{"formula": "BaCu2O2", "sg": "I4_1/amd", "case": "at 6 GPa", "xc": "DFT (PBEsol)", "remark": "without LO-TO splitting", "highest phonon wavenumber at q = 0 (without LO–TO splitting) [cm⁻¹]": 626}
{"formula": "Li2LaAlO4", "sg": "I-42m", "xc": "optB88-vdW", "remark": "without LO-TO splitting", "highest phonon wavenumber at q = 0 (without LO–TO splitting) [cm⁻¹]": 665}
{"formula": "Cd2HgS2Te", "sg": "Imm2", "case": "+3% biaxial strain in the (010) plane", "xc": "HSE06 hybrid DFT", "remark": "without LO-TO splitting", "highest phonon wavenumber at q = 0 (without LO–TO splitting) [cm⁻¹]": 259}
{"formula": "TiIr3", "sg": "Pm-3m", "case": "on the lattice of TiNi3", "xc": "BEEF-vdW", "remark": "without LO-TO splitting", "highest phonon wavenumber at q = 0 (without LO–TO splitting) [cm⁻¹]": 342}
{"formula": "Pd2PtCu", "sg": "P4/mmm", "xc": "DFT (PBEsol)", "remark": "without LO-TO splitting", "highest phonon wavenumber at q = 0 (without LO–TO splitting) [cm⁻¹]": 237}
{"formula": "Hg2Zn2TeS3", "sg": "Cm", "xc": "DFT (PBEsol)", "remark": "without LO-TO splitting", "highest phonon wavenumber at q = 0 (without LO–TO splitting) [cm⁻¹]": 301}
{"formula": "CdZnSn2Bi4", "sg": "I-4", "case": "at 4.5 GPa", "xc": "DFT (PBEsol)", "remark": "without LO-TO splitting", "highest phonon wavenumber at q = 0 (without LO–TO splitting) [cm⁻¹]": 193}
{"formula": "KBrI2", "sg": "P6_3/mmc", "xc": "DFT (PBEsol)", "remark": "without LO-TO splitting", "highest phonon wavenumber at q = 0 (without LO–TO splitting) [cm⁻¹]": 193}
{"formula": "CaAuNiGe2", "sg": "I-4m2", "xc": "DFT (PBEsol)", "remark": "without LO-TO splitting", "highest phonon wavenumber at q = 0 (without LO–TO splitting) [cm⁻¹]": 242}
{"formula": "CsTaO3", "sg": "Cmmm", "xc": "SevenNet-l3i5 (machine-learned potential)", "remark": "without LO-TO splitting", "highest phonon wavenumber at q = 0 (without LO–TO splitting) [cm⁻¹]": 651}
{"formula": "Sc2SSe2", "sg": "Immm", "xc": "r2SCAN meta-GGA", "remark": "without LO-TO splitting", "highest phonon wavenumber at q = 0 (without LO–TO splitting) [cm⁻¹]": 296}
{"formula": "GaAl4P5", "sg": "I-4", "case": "-1.6% biaxial strain in the (001) plane", "xc": "r2SCAN meta-GGA", "remark": "without LO-TO splitting", "highest phonon wavenumber at q = 0 (without LO–TO splitting) [cm⁻¹]": 453}